## Fe4P4Ta3V (Pm, #6)
rSCAN results
calculated Eg: 0.0 eV

## Hg8S6TeSe (Cm)
HISS results
calculated Eg: 0.5 eV

## Ca2F8Rh(100) (C2/m, #12), 9.0 Å film
r²SCAN results
calculated Eg: 0.4 eV

## Cs2H4Pd(100) (P42/mnm, #136), 15.3 Å film
HSE results
calculated Eg: 4.0 eV